Calculated properties

Task: estimate the GGA-PBEsol result for a slab cut parallel to the (100) plane of NbPd (thickness t ≈ 9 Å (ordered-cell indices), Ta substitution at the outermost Nb sites).
Answer: DOS within ~0.2 eV of EF 0.972 states/eV per atom